First-principles data

At the optB88-vdW level, rhombohedral PtAu [R3̄m] shows a ΔHf of 0.02 eV/atom.
At the MS2 level, rhombohedral Fe₂OTe [R3̄m] (remark: not the ground state) shows a total magnetic moment per atom of 1.55 μB per atom.
At the PBEsol+D3(BJ) level, H4GaNF4 [I4/mcm] (remark: doubtful: it includes the strain energy of another functional's geometry) shows a ΔHf of -1.65 eV/atom.
At the PBE+D3(BJ) level, monoclinic Ge₃Si₃N₈ [C2] ((010)-plane biaxial strain: +1.2%) shows a me* of 0.36 m_e.
At the PET-OMat-S (machine-learned potential) level, hexagonal NbReSi [P6̄2m] shows a ΔHf of -0.50 eV/atom.
According to PBEsol, tetragonal Hf₂GeSiO₈ [I4̄] ((001)-plane biaxial strain: -0.8%) has a lattice strain Δd/d0 of the (001) planes of 0.684 %.
According to LDA, trigonal molybdenum sulfide selenide [P3̄m1] ((0001)-plane biaxial strain: -0.8%) has a hole effective mass (harmonic mean over directions) of 0.836 m_e.
At the PBEsol level, monoclinic MnFe₂Ni₃ [P2/m] ((001)-plane biaxial strain: -0.75%) shows a volume per atom of 10.6 Å3/atom.
According to WC, orthorhombic PdNiGe₂ [Pmc2₁] (biaxially strained by -4.5% in the (001) plane, cell otherwise fixed) has a density of states within about 0.2 eV of the Fermi energy of 0.279 states/eV per atom.
At the mBJ level, orthorhombic Si₂GeO₆ [C222] (remark: doubtful) shows a hole effective mass (harmonic mean over directions) of 4.103 m_e.
According to LDA, orthorhombic AgAu₂ [Cmcm] has a calculated Eg of 0.00 eV.
According to rev-vdW-DF2, orthorhombic In₂ClI [Amm2] has a longest I–X distance (X = first-shell neighbor) of 3.324 Å.
According to PBEsol, orthorhombic HfZr₃S₈ [Cmmm] has a theoretical density of 5.044 g/cm3, a ⟨dNN⟩ of 2.618 Å, an a of 8.072 Å, a length of lattice vector b of 12.46 Å, a unit-cell parameter c of 4.641 Å and an average nearest-neighbor distance at the 4-coordinate S site of 2.677 Å.
At the LDA level, cubic In₃GaSb₄ [P4̄3m] shows a volume per atom of 32.2 Å3/atom.
Experiment gives unstrained Cu2ZnGeS4 (stannite, I-42m) a band gap of 2.25 eV (300 K, direct). According to optB88-vdW, stannite Cu2ZnGeS4 [I-42m] (on the lattice of Cu2ZnSnS4) (remark: doubtful: the gap is so narrow that the bands may be crossed or inverted) has a calculated Eg of 0.11 eV.
According to LDA, AgGaOTe [R3m] has an a of 3.096 Å, a unit-cell parameter c of 25.75 Å, a theoretical density of 7.485 g/cm3, a ⟨dNN⟩ of 2.498 Å and a shortest Ag nearest-neighbour distance of 3.096 Å.